DFT results

MoHfCN [P3m1] was studied in MACE-MPA-0 (machine-learned potential), where its average volume per atom equals 11.5 Å^3/atom. Within EAM (force field), Cu3Au-type Ag<sub>3</sub>Au is found to have a bulk modulus of 113 GPa. Nb<sub>2</sub>Pd<sub>3</sub>S<sub>8</sub> [Pbam] (-2.25% isotropic strain within the (001) plane) was studied in PBE, where its average volume per atom equals 20.7 Å^3/atom. Within r2SCAN, L10 CuNi (remark: doubtful) is found to have a near-Fermi-level density of states (DOS, window half-width ≈ 0.2 eV) of 0.965 states/eV per atom.